First-principles data

| Crystal | Symmetry | System | Theory | Calculated band gap [eV] |
|---|---|---|---|---|
| Pt3CuAl2 | P3m1 | - | HSE06 | 0.0 |
| RbClF | #139 | lattice fixed to that of CsClF | HSE06 | 4.6 |
| Mg2HgZn5S8 | #156 | - | PBEsol | 1.1 |
| Ba2LaNbO6 | #148 | - | revTPSS | 3.2 |